At the HSE06+rVV10 on r²SCAN+rVV10 geometries level, one Cu adatom on free-standing 1L 1H-MoS$_{2}$ with one substitutional Re (Re_Mo) (adsorption minimum, periodically repeated 81-atom sheet) shows a HOMO energy relative to the vacuum level on the atom's side of -4.66 eV and a bottom empty electronic level, measured from the vacuum level on the side where the atom sits of -4.03 eV.
At the HSE06+rVV10 on r²SCAN+rVV10 geometries level, one W atom on free-standing pristine hexagonal bilayer SiO2 (where it lands, in a periodic sheet of 84 atoms) shows a HOMO energy relative to the vacuum level on the atom's side of -4.76 eV and a bottom empty electronic level, measured from the vacuum level on the side where the atom sits of -2.58 eV.
According to HSE06+rVV10 on r²SCAN+rVV10 geometries, one Cd atom on free-standing monolayer 1H-WSe2 with two Se vacancies, one in each face and as close as they can be (where it lands, in a periodic sheet of 79 atoms) has a HOMO energy relative to the vacuum level on the atom's side of -5.49 eV and a bottom empty electronic level, measured from the vacuum level on the side where the atom sits of -4.00 eV.
According to HSE06+rVV10 on r²SCAN+rVV10 geometries, isolated Ru atom on a suspended pristine 1H-MoS$_{2}$ monolayer (adsorption minimum, periodically repeated 81-atom sheet) has a HOMO energy relative to the vacuum level on the atom's side of -5.48 eV and a bottom empty electronic level, measured from the vacuum level on the side where the atom sits of -4.22 eV.
According to r²SCAN+rVV10, Ga adatom on free-standing single-layer hexagonal BN with an SW defect (at its adsorption site for approach from above, sheet supercell of 72 atoms) (remark: the atom heals the defect) has a HOMO energy relative to the vacuum level on the atom's side of -3.53 eV and a bottom empty electronic level, measured from the vacuum level on the side where the atom sits of -2.54 eV.
According to HSE06+rVV10 on r²SCAN+rVV10 geometries, one Au atom on free-standing monolayer 1H-MoSe2 with two Se vacancies, one in each face and as close as they can be (where it lands, in a periodic sheet of 79 atoms) has a HOMO energy relative to the vacuum level on the atom's side of -5.19 eV and a bottom empty electronic level, measured from the vacuum level on the side where the atom sits of -4.01 eV.
According to HSE06+rVV10 on r²SCAN+rVV10 geometries, one Sc atom on free-standing monolayer 1H-WS2 with one S vacancy in the upper face (where it lands from above, in a periodic sheet of 80 atoms) has a HOMO energy relative to the vacuum level on the atom's side of -5.21 eV and a bottom empty electronic level, measured from the vacuum level on the side where the atom sits of -4.08 eV.
According to HSE06+rVV10 on r²SCAN+rVV10 geometries, one W atom on free-standing monolayer 1H-WS2 with one W vacancy (adsorption minimum, periodically repeated 80-atom sheet) has a HOMO energy relative to the vacuum level on the atom's side of -6.19 eV and a bottom empty electronic level, measured from the vacuum level on the side where the atom sits of -3.83 eV.
According to r²SCAN+rVV10, one niobium atom on a suspended hexagonal BN single layer with a four-atom nanopore centred on a missing N site, its three neighbours also missing (adsorption minimum, periodically repeated 68-atom sheet) has a HOMO energy relative to the vacuum level on the atom's side of -5.88 eV and a bottom empty electronic level, measured from the vacuum level on the side where the atom sits of -4.70 eV.
At the r²SCAN+rVV10 level, Ir adatom on a free-standing 1H-MoS$_{2}$ monolayer with two neighbouring V_S2 column vacancies, top and bottom S missing in each (adsorption minimum, periodically repeated 77-atom sheet) shows a HOMO energy relative to the vacuum level on the atom's side of -5.56 eV and a bottom empty electronic level, measured from the vacuum level on the side where the atom sits of -5.10 eV.
According to r²SCAN+rVV10, one Bi atom on defect-free freestanding single-layer 1T-HfSe$_{2}$ (adsorption minimum, periodically repeated 48-atom sheet) (remark: the spin state depends on the k-mesh) has a HOMO energy relative to the vacuum level on the atom's side of -4.57 eV and a bottom empty electronic level, measured from the vacuum level on the side where the atom sits of -4.43 eV.
According to HSE06+rVV10 on r²SCAN+rVV10 geometries, one K atom on free-standing monolayer 1H-MoS2 with Nb in place of one Mo (where it lands, in a periodic sheet of 81 atoms) has a HOMO energy relative to the vacuum level on the atom's side of -5.33 eV and a bottom empty electronic level, measured from the vacuum level on the side where the atom sits of -3.19 eV.
According to HSE06+rVV10 on r²SCAN+rVV10 geometries, one Ru atom on a free-standing octahedral (1T) PtSe$_{2}$ monolayer missing one Se atom from the upper face and a nearest Se atom from the lower face (adsorption minimum, periodically repeated 46-atom sheet) has a HOMO energy relative to the vacuum level on the atom's side of -5.67 eV and a bottom empty electronic level, measured from the vacuum level on the side where the atom sits of -4.54 eV.
At the HSE06+rVV10 on r²SCAN+rVV10 geometries level, a lone ruthenium (Ru) atom on free-standing monolayer h-BN with an isolated B vacancy, lattice stretched 4% in both in-plane directions (adsorption minimum, periodically repeated 71-atom sheet) shows a HOMO energy relative to the vacuum level on the atom's side of -5.42 eV and a bottom empty electronic level, measured from the vacuum level on the side where the atom sits of -3.23 eV.
At the r²SCAN+rVV10 level, one Rh atom on an ideal, vacancy-free hexagonal bilayer SiO$_{2}$ film (free-standing) (adsorption minimum, periodically repeated 84-atom sheet) shows a HOMO energy relative to the vacuum level on the atom's side of -3.98 eV and a bottom empty electronic level, measured from the vacuum level on the side where the atom sits of -2.63 eV.
According to r²SCAN+rVV10, one molybdenum atom on an unsupported 1H-phase WSe$_{2}$ monolayer with one selenium vacancy on the upper side (at its adsorption site for approach from above, sheet supercell of 80 atoms) has a HOMO energy relative to the vacuum level on the atom's side of -4.77 eV and a bottom empty electronic level, measured from the vacuum level on the side where the atom sits of -4.15 eV.
According to r²SCAN+rVV10, one V atom on free-standing monolayer h-BN with a four-atom hole (one N and its three neighbours) whose 6 rim atoms each carry one H (where it lands, in a periodic sheet of 74 atoms) has a HOMO energy relative to the vacuum level on the atom's side of -3.00 eV and a bottom empty electronic level, measured from the vacuum level on the side where the atom sits of -1.90 eV.
At the HSE06+rVV10 on r²SCAN+rVV10 geometries level, one Zr atom on free-standing pristine monolayer 1T-PtSe2 (where it lands, in a periodic sheet of 48 atoms) (remark: the spin state depends on the k-mesh) shows a HOMO energy relative to the vacuum level on the atom's side of -4.16 eV and a bottom empty electronic level, measured from the vacuum level on the side where the atom sits of -3.70 eV.
According to HSE06+rVV10 on r²SCAN+rVV10 geometries, one Ga atom on defect-free freestanding single-layer 1T-HfS$_{2}$ (adsorption minimum, periodically repeated 48-atom sheet) (remark: the spin state depends on the k-mesh) has a HOMO energy relative to the vacuum level on the atom's side of -4.84 eV and a bottom empty electronic level, measured from the vacuum level on the side where the atom sits of -4.59 eV.
According to HSE06+rVV10 on r²SCAN+rVV10 geometries, one Y atom on a free-standing 1H-WS$_{2}$ sheet missing one complete WS_6 trigonal prism (adsorption minimum, periodically repeated 74-atom sheet) has a HOMO energy relative to the vacuum level on the atom's side of -5.88 eV and a bottom empty electronic level, measured from the vacuum level on the side where the atom sits of -4.99 eV.
At the r²SCAN+rVV10 level, one Pt atom on free-standing monolayer h-BN with a four-atom hole (one N and its three neighbours) whose 6 rim atoms each carry one H (where it lands, in a periodic sheet of 74 atoms) shows a HOMO energy relative to the vacuum level on the atom's side of -5.42 eV and a bottom empty electronic level, measured from the vacuum level on the side where the atom sits of -3.21 eV.
According to HSE06+rVV10 on r²SCAN+rVV10 geometries, free-standing monolayer h-BN with a single B vacancy, at 2% biaxial tension (in a periodic sheet of 71 atoms) has a highest occupied level relative to vacuum of -6.67 eV and a lowest unoccupied level relative to vacuum of -4.45 eV.
According to HSE06+rVV10 on r²SCAN+rVV10 geometries, one Ni adatom on free-standing monolayer h-BN with a tetravacancy (one N and its three neighbours removed) whose 6 rim atoms each hold one H (adsorption minimum, periodically repeated 74-atom sheet) has a HOMO energy relative to the vacuum level on the atom's side of -4.26 eV and a bottom empty electronic level, measured from the vacuum level on the side where the atom sits of -2.28 eV.
According to r²SCAN+rVV10, one Au atom on a substrate-free 1T-ZrS$_{2}$ single layer with an isolated S vacancy in the upper atomic plane of S (at its adsorption site for approach from above, sheet supercell of 47 atoms) (remark: the spin state depends on the k-mesh) has a HOMO energy relative to the vacuum level on the atom's side of -5.22 eV and a bottom empty electronic level, measured from the vacuum level on the side where the atom sits of -5.11 eV.
According to HSE06+rVV10 on r²SCAN+rVV10 geometries, lone chromium adatom on suspended monolayer 1H-MoSe$_{2}$ with a molybdenum monovacancy (adsorption minimum, periodically repeated 80-atom sheet) has a HOMO energy relative to the vacuum level on the atom's side of -5.76 eV and a bottom empty electronic level, measured from the vacuum level on the side where the atom sits of -4.36 eV.
At the r²SCAN+rVV10 level, one Ta atom on a substrate-free 1T-PtSe$_{2}$ single layer with an isolated Se vacancy in the upper atomic plane of Se (at its adsorption site for approach from above, sheet supercell of 47 atoms) shows a HOMO energy relative to the vacuum level on the atom's side of -5.34 eV and a bottom empty electronic level, measured from the vacuum level on the side where the atom sits of -4.30 eV.
According to HSE06+rVV10 on r²SCAN+rVV10 geometries, one Sb atom on free-standing pristine monolayer 1T-HfSe2 (where it lands, in a periodic sheet of 48 atoms) has a HOMO energy relative to the vacuum level on the atom's side of -5.35 eV and a bottom empty electronic level, measured from the vacuum level on the side where the atom sits of -4.64 eV.
According to r²SCAN+rVV10, Nb adatom on a free-standing 1H-WS$_{2}$ monolayer with two neighbouring V_S2 column vacancies, top and bottom S missing in each (adsorption minimum, periodically repeated 77-atom sheet) has a HOMO energy relative to the vacuum level on the atom's side of -4.94 eV and a bottom empty electronic level, measured from the vacuum level on the side where the atom sits of -4.54 eV.
At the r²SCAN+rVV10 level, one Au atom on free-standing monolayer h-BN with a single B vacancy, at 4% biaxial tension (where it lands, in a periodic sheet of 71 atoms) shows a HOMO energy relative to the vacuum level on the atom's side of -5.53 eV and a bottom empty electronic level, measured from the vacuum level on the side where the atom sits of -4.08 eV.
According to r²SCAN+rVV10, Ni adatom on a free-standing 1H-WSe$_{2}$ monolayer with two neighbouring V_Se2 column vacancies, top and bottom Se missing in each (adsorption minimum, periodically repeated 77-atom sheet) has a HOMO energy relative to the vacuum level on the atom's side of -5.19 eV and a bottom empty electronic level, measured from the vacuum level on the side where the atom sits of -4.43 eV.
At the r²SCAN+rVV10 level, one Na atom on free-standing pristine monolayer 1H-MoTe2 (where it lands, in a periodic sheet of 63 atoms) (remark: the spin state depends on the k-mesh) shows a HOMO energy relative to the vacuum level on the atom's side of -3.31 eV and a bottom empty electronic level, measured from the vacuum level on the side where the atom sits of -3.16 eV.
According to HSE06+rVV10 on r²SCAN+rVV10 geometries, single Cd atom on freestanding h-BN monolayer with a 21.8° tilt grain boundary of pentagon-heptagon (5-7) pairs containing B-B bonds (at its adsorption site for approach from above, sheet supercell of 96 atoms) (remark: the cell has a second, opposite boundary) has a HOMO energy relative to the vacuum level on the atom's side of -5.62 eV and a bottom empty electronic level, measured from the vacuum level on the side where the atom sits of -2.08 eV.